Calculated properties

formula	symmetry	method	E_form [eV per atom]	expt.
NaMnO4	I4_1/a, No. 88	r2SCAN	-1.47	-
W2Si	I4/mcm, No. 140	r2SCAN	-0.14	-
BaSrAuN	Cmcm, No. 63	r2SCAN+rVV10	-0.76	-
KLuHgTe3	R3m, No. 160	r2SCAN	-1.09	-
BaSc2F8	Fm-3m, No. 225	r2SCAN	-4.05	-
EuZr4S5	P-6m2, No. 187	r2SCAN	-1.89	-
Mg2FeH6	Fm-3m, No. 225	r2SCAN	-0.32	formation enthalpy = -247.2 kJ/mol
Mn2SeS	Pmc2_1, No. 26	r2SCAN+rVV10	-1.00	-
IrTe2Cl	P2_1/m, No. 11	r2SCAN+rVV10	-0.41	-
W2MoTe6	Cmcm, No. 63	r2SCAN+rVV10	-0.16	-
Ba2Cu2US5	C2/m, No. 12	r2SCAN	-1.71	-
Li2ReBr6	P-31m, No. 162	r2SCAN+rVV10	-1.02	-